r²SCAN+rVV10 predicts that lithium trisilicate [Pbcm, orthorhombic] has a net magnetic moment μ of 0.00 μB/atom. r²SCAN+rVV10 predicts that LuGeTaO6 [P312] has a density ρ of 8.27 g/cm^3, a signed distance to the hull of all other phases (positive above) of 77 meV/atom and an E$_{coh}$ of 6.73 eV per atom. r²SCAN, averaged at 300 K predicts that ZrBaN$_2$ [P4/nmm, tetragonal] has a direction-averaged hole mass of 0.60 m₀. r²SCAN+rVV10 predicts that Sr2NiTiO6 [Fm-3m] has a net magnetic moment μ of 0.00 μB/atom. r2SCAN meta-GGA gives 2H-LiTaS2 [P63/mmc] a formation energy per atom of -1.45 eV per atom. r²SCAN+rVV10 predicts that BiHgLi$_2$ [Fm$\bar{3}$m, cubic] has a formation energy per atom of -0.41 eV per atom. r2SCAN meta-GGA gives barium disulfide [C2/c, monoclinic] an electron effective mass for density of states calculations of 2.33 m₀, an electron effective mass in the lightest direction of 0.23 m₀, a heaviest principal electron mass of 7.68 m₀, a CB to CB+1 separation ΔE at the CBM k-point of 0.20 eV, a density of states effective mass of holes m$_{dh}$ of 4.95 m₀ and a hole effective mass in the lightest direction of 1.03 m₀. r²SCAN+rVV10 with independent particles and HSE06's gap predicts that carbon nitride [P$\bar{6}$m2, hexagonal] has an IPA optical dielectric constant of 4.11, a photovoltaic efficiency limit for an absorber thickness of 500 nm of 3.7 % and an absorption coefficient at 589 nm of 0.00 per μm. r2SCAN meta-GGA gives IrLu$_2$H$_2$ [I4/mmm, tetragonal] a minimum over directions of the r2SCAN phonon-limited resistivity ρ at 300 K of 10.43 uOhm cm, a ρ$_{max}$/ρ$_{min}$ over crystal directions in r2SCAN of 1.11, a ρ$_{ph}$(77 K) from Ziman's formula with r2SCAN of 1.90 uOhm cm, a phonon-limited (1/ρ)(dρ/dT) at T = 300 K from r2SCAN of 0.394 % per K, a Drude relaxation time at 300 K (r2SCAN) of 26.3 fs and a Drude plasma frequency calculated with r2SCAN of 4.15 eV. r2SCAN meta-GGA predicts that ReTaP$_2$ [P$\bar{6}$m2, hexagonal] has a net magnetic moment μ of 0.00 μB/atom. r2SCAN meta-GGA gives rubidium germanium iodide [R3c, rhombohedral] a net magnetic moment μ of 0.00 μB/atom. r²SCAN+D4 gives MoAsTeSe [P-3m1] a hole effective mass in the lightest direction of 0.83 m₀, an energy separation to the next band at the valence band maximum of 0.45 eV and a mean in-plane effective mass of holes m$_h$* of 0.83 m₀. r2SCAN meta-GGA gives OsMg$_2$H$_6$ [R$\bar{3}$, rhombohedral] a volume per atom of 8.2 Å³ per atom. r²SCAN+rVV10 predicts that Os$_3$Hf$_2$ScSi$_3$ [Amm2, orthorhombic] has a maximum directional plasma frequency ω$_p$,max of 6.39 eV and a range of the plasma energy ħω_p over all directions (highest minus lowest) of 4.77 eV. HSE06 hybrid DFT predicts that gallium monoxide [Cmc2$_1$, orthorhombic] has a computed E$_g$^dir of 2.96 eV. r2SCAN meta-GGA gives Th$_2$CdN$_2$ [I4/mmm, tetragonal] a net magnetic moment μ of 0.00 μB/atom.